1. the reaction Mo((CH3)3CN)2(N(CH3)2)2* → Mo((CH3)3CN)2(CH3NCH2)(N(CH3)2)* + H* on Mo(110) precovered with 9.1 H per nm², 1.75 nm² cell: r²SCAN+rVV10//rev-vdW-DF2 (remark: the same calculation in rev-vdW-DF2 missed its lab check on clean surfaces' barriers) energy barrier for the surface reaction from the adsorbed initial state 0.43 eV, apparent activation energy relative to the gas-phase reactant -4.37 eV, E_TS(covered) − E_TS(clean), both relative to the gas phase 0.45 eV
2. reaction AlH2(dmap)* → AlH2* + dmap* on Al/Ni-terminated NiAl(110), dmap: 1-dimethylamino-2-propoxide: optB88-vdW//rev-vdW-DF2 (remark: the same calculation in rev-vdW-DF2 missed its lab check; only an estimate, as no saddle converged) energy barrier for the surface reaction from the adsorbed initial state 1.59 eV, apparent activation energy relative to the gas-phase reactant -0.58 eV
3. the reaction Ru(Me-amd)* → Ru* + Me-amd* on Ru/Si-terminated CsCl-type RuSi(110), Me-amd: N,N'-dimethylacetamidinate: optB88-vdW//rev-vdW-DF2 (remark: the same calculation in rev-vdW-DF2 missed its lab check) energy barrier for the surface reaction from the adsorbed initial state 0.66 eV
4. the reaction CH3CH2C(O)CHCHCHC* → CH3CH2C(O)CHCCHC* + H* on Ru(0001): rev-vdW-DF2 (remark: this method missed its lab check) energy barrier for the surface reaction from the adsorbed initial state 0.37 eV
5. the reaction chain-C6* → CCCC* + C2* on Si-terminated Mo3Si(110), chain-C6: a chain of bare carbon atoms: RPBE//rev-vdW-DF2 energy barrier for the surface reaction from the adsorbed initial state 1.03 eV
6. reaction cyclo[C(CCH)CCHCHCH]* → cyclo[C(C)CCHCHCH]* + CH* on Ni/Si-terminated NiSi(111): optB88-vdW//rev-vdW-DF2 (remark: the same calculation in rev-vdW-DF2 missed its lab check; a much lower path may exist) energy barrier for the surface reaction from the adsorbed initial state 2.09 eV
7. Ta(HCl)(NH₂)Cl* dissociation into Ta(NH₂)Cl* + HCl* on the nitrogen-terminated (10-11) surface of ε-TaN: optB88-vdW//rev-vdW-DF2 (remark: the same calculation in rev-vdW-DF2 missed its lab check; a reactant or product has no intact minimum; further bonds break past the saddle) energy barrier for the surface reaction from the adsorbed initial state 0.51 eV
8. the reaction acac* → CH3CCHC(CH3)O* + O* on Al-terminated θ-CuAl2(001), acac: acetylacetonate: RPBE//rev-vdW-DF2 (remark: the surface itself rearranges) energy barrier for the surface reaction from the adsorbed initial state 0.07 eV
9. HCOOH(ads) → HCOO(ads) + H(ads) on the Co(0001) surface: r²SCAN+rVV10//rev-vdW-DF2 (remark: the same calculation in rev-vdW-DF2 missed its lab check) energy barrier for the surface reaction from the adsorbed initial state 0.41 eV, apparent activation energy relative to the gas-phase reactant -0.38 eV
10. CHCHCHCHC(C)O(ads) → CCHCHCHC(C)O(ads) + H(ads) on the Ir(211) surface: r²SCAN+rVV10//rev-vdW-DF2 (remark: the same calculation in rev-vdW-DF2 missed its lab check) energy barrier for the surface reaction from the adsorbed initial state 0.78 eV
11. PO* dissociation to O* and P* on the Rh(211) surface: r²SCAN+rVV10//rev-vdW-DF2 (remark: the same calculation in rev-vdW-DF2 missed its lab check; the slab's lower magnetic state isn't used) energy barrier for the surface reaction from the adsorbed initial state 1.09 eV
12. reaction AlCpCl* → Al(Cp)* + Cl* on Al-terminated γ-TiAl(110): optB88-vdW//rev-vdW-DF2 (remark: the same calculation in rev-vdW-DF2 missed its lab check; the top lies below the separated reactants or products) energy barrier for the surface reaction from the adsorbed initial state 0.26 eV
13. Al(N(CH₃)₂)(CH₃)(ad) dissociation to Al(CH₃)(ad) + N(CH₃)₂(ad) over Al₃Ta(110) (Al termination): r²SCAN+rVV10//rev-vdW-DF2 (remark: the same calculation in rev-vdW-DF2 missed its lab check) energy barrier for the surface reaction from the adsorbed initial state 1.04 eV
14. *CH₂CN → *CH₂ + *CN on the Si-terminated (10-12) facet of TaSi₂: r²SCAN+rVV10//rev-vdW-DF2 (remark: the same calculation in rev-vdW-DF2 missed its lab check; the surface itself rearranges) energy barrier for the surface reaction from the adsorbed initial state 0.33 eV
15. elementary step HCN* → CN* + H* at the Al/Co-terminated (110) surface of CoAl: optB88-vdW//rev-vdW-DF2 (remark: the same calculation in rev-vdW-DF2 missed its lab check) energy barrier for the surface reaction from the adsorbed initial state 1.01 eV, apparent activation energy relative to the gas-phase reactant -1.16 eV
16. reaction Mo((CH3)3CN)N* → Mo((CH3)3CN)* + N* on Mo/N-terminated β-Mo2N(001): RPBE//rev-vdW-DF2 (remark: the program warned about an electronic state) energy barrier for the surface reaction from the adsorbed initial state 1.16 eV
17. Al(CH₃)Cl(ads) → Al(CH₃)(ads) + Cl(ads) on the Cu(111) surface: rev-vdW-DF2 (remark: this method missed its lab check; the saddle has no imaginary mode on a rigid slab) energy barrier for the surface reaction from the adsorbed initial state 0.26 eV
18. the reaction SiHCl* → SiH* + Cl* on Si-terminated NiSi2(111): RPBE//rev-vdW-DF2 energy barrier for the surface reaction from the adsorbed initial state 0.38 eV
19. reaction Ru(acac)2(CO)2* → Ru(CH3C(O)CC(CH3)O)(acac)(CO)2* + H* on Al-terminated RuAl(100), acac: acetylacetonate: r²SCAN+rVV10//rev-vdW-DF2 (remark: the same calculation in rev-vdW-DF2 missed its lab check) energy barrier for the surface reaction from the adsorbed initial state 0.81 eV, apparent activation energy relative to the gas-phase reactant -3.08 eV
20. reaction MoHCp2* → MoCp2* + H* on Si-terminated tetragonal MoSi2(112): rev-vdW-DF2 (remark: this method missed its lab check) energy barrier for the surface reaction from the adsorbed initial state 0.35 eV
21. reaction Al(N(CH3)2)(MeCp)* → Al(N(CH3)2)* + (MeCp)* on Al/Sc-terminated Al3Sc(111): rev-vdW-DF2 (remark: this method missed its lab check; the surface itself rearranges) energy barrier for the surface reaction from the adsorbed initial state 0.32 eV
22. surface decomposition of CH₂NH₂* to CH₂NH* + H* on the Al termination of Al₃Ti(110): r²SCAN+rVV10//rev-vdW-DF2 (remark: the same calculation in rev-vdW-DF2 missed its lab check) energy barrier for the surface reaction from the adsorbed initial state 1.10 eV
23. NH* dissociation into H* + N* over Si-terminated PtSi(011) (axis order b < a < c): r²SCAN+rVV10//rev-vdW-DF2 (remark: the same calculation in rev-vdW-DF2 missed its lab check; the surface itself rearranges) energy barrier for the surface reaction from the adsorbed initial state 2.02 eV
24. SiH₂Cl₂(ads) → SiHCl₂(ads) + H(ads) on the W(110) surface: rev-vdW-DF2 (remark: this method missed its lab check; it probably has a faster way to split) energy barrier for the surface reaction from the adsorbed initial state 0.04 eV, apparent activation energy relative to the gas-phase reactant -2.70 eV